## ScAl intermetallic in Pm-3m, vacancy-mediated lanthanum diffusion, starting from La on Al's site and a vacancy of Al, whose lowest pair has La moved to Sc's site, rich limits set by the pure elements or spontaneous vacancies, ignoring other compounds
PBEsol on r²SCAN geometries results
remark: the same calculation in r2SCAN missed its lab check; the whole cell distorts, so it may depend on the cell's size; may not be converged with the cell's size; an upper bound; diffusion in real samples may be far faster
activation energy for diffusion including vacancy formation in the scandium-rich limit: 2.59 eV
activation energy for diffusion including vacancy formation in the aluminum-rich limit: 3.52 eV

## tantalum nitride (TaN) in P-6m2, vacancy-mediated iridium diffusion, on N's site, paired with a vacancy of N, rich limits set by the pure elements or spontaneous vacancies, ignoring other compounds
optB86b-vdW on r²SCAN geometries results
remark: the same calculation in r2SCAN missed its lab check; diffusion in real samples may be far faster
activation energy for diffusion including vacancy formation in the tantalum-rich limit: 4.87 eV
activation energy for diffusion including vacancy formation in the nitrogen-rich limit: 7.54 eV

## titanium nitride (Ti₂N) in P4₂/mnm, vacancy-mediated cadmium diffusion, on Ti's site, paired with a vacancy of Ti, rich limits set by the pure elements or spontaneous vacancies, ignoring other compounds
optB86b-vdW on r²SCAN geometries results
remark: the same calculation in r2SCAN missed its lab check; diffusion in real samples may be far faster
activation energy for diffusion including vacancy formation in the titanium-rich limit: 5.19 eV
activation energy for diffusion including vacancy formation in the nitrogen-rich limit: 3.02 eV

## niobium silicide (NbSi₂) in P6₂22, vacancy-mediated magnesium diffusion, on Si's site, paired with a vacancy of Si, rich limits set by the pure elements or spontaneous vacancies, ignoring other compounds
optB86b-vdW on r²SCAN geometries results
remark: the same calculation in r2SCAN missed its lab check; diffusion in real samples may be far faster
activation energy for diffusion including vacancy formation in the niobium-rich limit: 2.37 eV
activation energy for diffusion including vacancy formation in the silicon-rich limit: 3.17 eV

## tungsten carbide (WC) in P-6m2, vacancy-mediated beryllium diffusion, on W's site, paired with a vacancy of W, rich limits set by the pure elements or spontaneous vacancies, ignoring other compounds
PBEsol on r²SCAN geometries results
remark: the same calculation in r2SCAN missed its lab check; may not be converged with the cell's size; diffusion in real samples may be far faster
activation energy for diffusion including vacancy formation in the tungsten-rich limit: 9.28 eV
activation energy for diffusion including vacancy formation in the carbon-rich limit: 8.79 eV

## zirconium silicide (ZrSi₂) in Cmcm, vacancy-mediated zinc diffusion, on Si's site, paired with a vacancy of Si, axes c < a < b, rich limits set by the pure elements or spontaneous vacancies, ignoring other compounds
r2SCAN meta-GGA results
remark: this method missed its lab check; diffusion in real samples may be far faster
activation energy for diffusion including vacancy formation in the zirconium-rich limit: 1.48 eV
activation energy for diffusion including vacancy formation in the silicon-rich limit: 2.27 eV

## Os in P6₃/mmc, vacancy-mediated nickel diffusion, on Os's site, paired with a vacancy of Os
optB86b-vdW on r²SCAN geometries results
remark: the same calculation in r2SCAN missed its lab check on differences between solutes
activation energy of diffusion with equilibrium vacancies: 5.80 eV
diffusion activation energy at constant vacancy concentration: 2.50 eV

## titanium silicide (TiSi₂) in Cmcm, vacancy-mediated platinum diffusion, on Ti's site, paired with a vacancy of Ti, axes a < c < b, rich limits set by the pure elements or spontaneous vacancies, ignoring other compounds
PBEsol on r²SCAN geometries results
remark: the same calculation in r2SCAN missed its lab check; diffusion in real samples may be far faster
activation energy for diffusion including vacancy formation in the titanium-rich limit: 6.58 eV
activation energy for diffusion including vacancy formation in the silicon-rich limit: 4.56 eV

## NiAl intermetallic in Pm-3m, vacancy-mediated potassium diffusion, on Al's site, paired with a vacancy of Al, rich limits set by the pure elements or spontaneous vacancies, ignoring other compounds
r2SCAN meta-GGA results
remark: this method missed its lab check; diffusion in real samples may be far faster
activation energy for diffusion including vacancy formation in the nickel-rich limit: 2.56 eV
activation energy for diffusion including vacancy formation in the aluminum-rich limit: 3.62 eV

## tantalum nitride (Ta₂N) in P-31m, vacancy-mediated sodium diffusion, on Ta's site, paired with a vacancy of Ta, rich limits set by the pure elements or spontaneous vacancies, ignoring other compounds
optB86b-vdW on r²SCAN geometries results
remark: the same calculation in r2SCAN missed its lab check; diffusion in real samples may be far faster
activation energy for diffusion including vacancy formation in the tantalum-rich limit: 6.35 eV
activation energy for diffusion including vacancy formation in the nitrogen-rich limit: 4.80 eV

## Nb in Im-3m, Be migration by the vacancy mechanism, on Nb's site, paired with a vacancy of Nb
r2SCAN meta-GGA results
remark: this method missed its lab check on differences between solutes
activation energy of diffusion with equilibrium vacancies: 3.41 eV
diffusion activation energy at constant vacancy concentration: 0.62 eV

## molybdenum phosphide (MoP) in P-6m2, vacancy-mediated platinum diffusion, on P's site, paired with a vacancy of P, rich limits set by the pure elements or spontaneous vacancies, ignoring other compounds
PBEsol on r²SCAN geometries results
remark: the same calculation in r2SCAN missed its lab check; diffusion in real samples may be far faster
activation energy for diffusion including vacancy formation in the molybdenum-rich limit: 3.26 eV
activation energy for diffusion including vacancy formation in the phosphorus-rich limit: 4.78 eV

## AuAl₂ intermetallic in Fm-3m, vacancy-mediated vanadium diffusion, on Al's site, paired with a vacancy of Al, rich limits set by the pure elements or spontaneous vacancies, ignoring other compounds
RPBE on r²SCAN geometries results
remark: the same calculation in r2SCAN missed its lab check; diffusion in real samples may be far faster
activation energy for diffusion including vacancy formation in the gold-rich limit: 1.59 eV
activation energy for diffusion including vacancy formation in the aluminum-rich limit: 2.22 eV

## Ni₂Al₃ intermetallic in P-3m1, vacancy-mediated cobalt diffusion, on Al's site, paired with a vacancy of Al, rich limits set by the pure elements or spontaneous vacancies, ignoring other compounds
PBEsol on r²SCAN geometries results
remark: the same calculation in r2SCAN missed its lab check; an upper bound; diffusion in real samples may be far faster
activation energy for diffusion including vacancy formation in the nickel-rich limit: 2.80 eV
activation energy for diffusion including vacancy formation in the aluminum-rich limit: 3.83 eV

## Ni3Si in Pm-3m, Cr migration by the vacancy mechanism, on Ni's site, paired with a vacancy of Ni, rich limits set by the pure elements or spontaneous vacancies, ignoring other compounds
RPBE on r²SCAN geometries results
remark: the same calculation in r2SCAN missed its lab check; an upper bound; diffusion in real samples may be far faster
activation energy for diffusion including vacancy formation in the nickel-rich limit: 2.28 eV
activation energy for diffusion including vacancy formation in the silicon-rich limit: 1.72 eV

## hafnium carbide (HfC) in Fm-3m, vacancy-mediated gold diffusion, on C's site, paired with a vacancy of C, rich limits set by the pure elements or spontaneous vacancies, ignoring other compounds
optB86b-vdW on r²SCAN geometries results
remark: the same calculation in r2SCAN missed its lab check; diffusion in real samples may be far faster
activation energy for diffusion including vacancy formation in the hafnium-rich limit: 3.74 eV
activation energy for diffusion including vacancy formation in the carbon-rich limit: 5.16 eV

## zirconium carbide (ZrC) in Fm-3m, vacancy-mediated bismuth diffusion, on C's site, paired with a vacancy of C, rich limits set by the pure elements or spontaneous vacancies, ignoring other compounds
optB86b-vdW on r²SCAN geometries results
remark: the same calculation in r2SCAN missed its lab check; diffusion in real samples may be far faster
activation energy for diffusion including vacancy formation in the zirconium-rich limit: 3.40 eV
activation energy for diffusion including vacancy formation in the carbon-rich limit: 4.59 eV

## vanadium nitride (VN) in P-6m2, vacancy-mediated lanthanum diffusion, on V's site, paired with a vacancy of V, rich limits set by the pure elements or spontaneous vacancies, ignoring other compounds
RPBE on r²SCAN geometries results
remark: the same calculation in r2SCAN missed its lab check; a structure wasn't relaxed in its final electronic state; diffusion in real samples may be far faster
activation energy for diffusion including vacancy formation in the vanadium-rich limit: 5.20 eV
activation energy for diffusion including vacancy formation in the nitrogen-rich limit: 3.25 eV

## Ti₃SiC₂ in P6₃/mmc, vacancy-mediated chromium diffusion, on Si's site, paired with a vacancy of Si
PBEsol on r²SCAN geometries results
remark: the same calculation in r2SCAN missed its lab check; diffusion in real samples may be far faster
activation energy of diffusion with equilibrium vacancies, referenced to bulk Si: 3.31 eV

## Ta2C in P-3m1, Fe migration by the vacancy mechanism, on Ta's site, paired with a vacancy of Ta, rich limits set by the pure elements or spontaneous vacancies, ignoring other compounds
r2SCAN meta-GGA results
remark: this method missed its lab check; diffusion in real samples may be far faster
activation energy for diffusion including vacancy formation in the tantalum-rich limit: 8.09 eV
activation energy for diffusion including vacancy formation in the carbon-rich limit: 7.00 eV

## V2AlC in P63/mmc, Ta migration by the vacancy mechanism, on Al's site, paired with a vacancy of Al
PBEsol on r²SCAN geometries results
remark: the same calculation in r2SCAN missed its lab check; diffusion in real samples may be far faster
activation energy of diffusion with equilibrium vacancies, referenced to bulk Al: 4.13 eV

## tantalum carbide (TaC) in Fm-3m, vacancy-mediated bismuth diffusion, on C's site, paired with a vacancy of C, rich limits set by the pure elements or spontaneous vacancies, ignoring other compounds
r2SCAN meta-GGA results
remark: this method missed its lab check; may not be converged with the cell's size; diffusion in real samples may be far faster
activation energy for diffusion including vacancy formation in the tantalum-rich limit: 3.48 eV
activation energy for diffusion including vacancy formation in the carbon-rich limit: 4.11 eV

## Nb4N3 in I4/mmm, Hf migration by the vacancy mechanism, on Nb's site, paired with a vacancy of Nb, rich limits set by the pure elements or spontaneous vacancies, ignoring other compounds
optB86b-vdW on r²SCAN geometries results
remark: the same calculation in r2SCAN missed its lab check; diffusion in real samples may be far faster
activation energy for diffusion including vacancy formation in the niobium-rich limit: 5.81 eV
activation energy for diffusion including vacancy formation in the nitrogen-rich limit: 3.79 eV

## molybdenum silicide (Mo₃Si) in Pm-3n, vacancy-mediated rhodium diffusion, on Mo's site, paired with a vacancy of Mo, rich limits set by the pure elements or spontaneous vacancies, ignoring other compounds
optB86b-vdW on r²SCAN geometries results
remark: the same calculation in r2SCAN missed its lab check; an upper bound; diffusion in real samples may be far faster
activation energy for diffusion including vacancy formation in the molybdenum-rich limit: 4.20 eV
activation energy for diffusion including vacancy formation in the silicon-rich limit: 3.79 eV